Simulation summary

Task: estimate the r2SCAN+rVV10 result for SiF2 adsorbed on Si(100)-(2×1), with one H on each dimer atom (coverage 0.85 per nm², intact) (remark: at best metastable, as a reacted form is lower in r2SCAN+rVV10).
Answer: deformation energy of the substrate 0.05 eV, molecular deformation energy on adsorption 0.01 eV, adsorbate-slab interaction energy, excluding deformation energies -0.47 eV, adsorption energy contribution from nonlocal vdW correlation -0.22 eV, zero-point vibrational energy difference upon adsorption 0.03 eV and top harmonic vibrational wavenumber of the adsorbate 841 cm^-1

Task: estimate the r2SCAN+rVV10 result for InI3 on α-cristobalite SiO2(101) with 4.9 single silanols per nm² (molecular adsorption, coverage 0.61 nm⁻²).
Answer: deformation energy of the substrate 0.24 eV, molecular deformation energy on adsorption 0.09 eV, adsorbate-slab interaction energy, excluding deformation energies -1.51 eV, adsorption energy contribution from nonlocal vdW correlation -0.35 eV, zero-point vibrational energy difference upon adsorption 0.01 eV and top harmonic vibrational wavenumber of the adsorbate 218 cm^-1